| Crystal | Symmetry | Functional | Remark | Enthalpy of formation [eV/atom] |
|---|---|---|---|---|
| rhombohedral Ni2Ag3 | R-3m | rev-vdW-DF2 | doubtful: it includes the strain energy of another functional's geometry | 0.22 |
| tetragonal MgY2Ag | P4/mmm | DFT (PBEsol) | - | -0.21 |
| tetragonal BeAg2GeSe4 | I-4 | HSE06 hybrid DFT | - | -0.45 |
| trigonal LaYGa2In2 | P-3m1 | DFT (PBEsol) | - | -0.57 |
| tetragonal Cs2NaAsBr2Cl4 | I4/mmm | DFT (PBEsol) | - | -1.48 |
| hexagonal Y3CuPbS7 | P63 | mBEEF | doubtful: it includes the strain energy of another functional's geometry | -1.49 |
| trigonal NaRbTa2S4 | P-3m1 | PET-MAD-S 1.6 (machine-learned potential) | - | -1.35 |
| In2Al5As4Sb3 | R3m | DFT (PBEsol) | - | -0.21 |
| Mg4PdIn | I422 | revTPSS | doubtful: it includes the strain energy of another functional's geometry | -0.25 |
| trigonal Al6NP4As | P3m1 | OFR2 | - | -0.60 |
| CdGa2Se3Te | P1 | r2SCAN meta-GGA | - | -0.67 |
| Zn7S2Se2Te3 | C2/m | r2SCAN meta-GGA | - | -0.42 |
| tetragonal Li4OCl2 | I4/mmm | r2SCAN meta-GGA | - | -2.02 |
| rhombohedral MnZnSe2 | R-3m | HSE06 hybrid DFT | not the ground state | -0.77 |
| In3B2P2Sb3 | R3m | r2SCAN+SOC | doubtful: it includes the strain energy of another functional's geometry | 0.30 |
| orthorhombic HfTaPdSb3 | I212121 | PET-MAD-S 1.6 (machine-learned potential) | - | -0.34 |